First-principles data

Crystal	Case	Theory	Remark	Result
B + NH3 dissociation channel of the isolated B(NH3) molecule	-	r²SCAN-D4//ωB97X-D3(BJ)	not checked against measurements; the neutral has a lower form	bond dissociation energy at 0 K 0.74 eV
TaCl5/H(1 ML, fcc)/Ru(0001)	not dissociated, surface concentration 0.99E14 cm-2	r²SCAN+rVV10	-	deformation energy of the surface 0.00 eV; deformation energy of the adsorbate 0.10 eV; interaction energy of the deformed adsorbate and surface -0.69 eV; nonlocal dispersion term of the adsorption energy -0.53 eV; zero-point energy change on adsorption 0.01 eV; highest harmonic wavenumber of the adsorbate 426 cm-1